First-principles data

Compound, Case, Method, Result
gas-phase protolysis Ru(acac)2(CO)2 + N2H4 → Ru(NH2NH)(acac)(CO)2 + Hacac, "Hacac: acetylacetone (enol), acac: acetylacetonate", ωB97X-D3(BJ), Ru-O distance (reacting bond in the first reactant) 2.05 Å; Ru-O Mayer bond order (reacting bond in the first reactant) 0.96; Hirshfeld charge on the Ru in the first reactant 0.45 e; H-N distance (reacting bond in the second reactant) 1.02 Å; H-N Mayer bond order (reacting bond in the second reactant) 0.99
gas-phase reaction RuF5 + CH3CH2OH → Ru(CH3CH2O)F4 + HF, -, ωB97X-D3(BJ), Ru-O distance (new bond in the first product) 1.79 Å; Ru-O Mayer bond order (new bond in the first product) 1.19; Hirshfeld charge on the Ru in the first product 0.96 e; H-F distance (new bond in the second product) 0.93 Å; H-F Mayer bond order (new bond in the second product) 0.97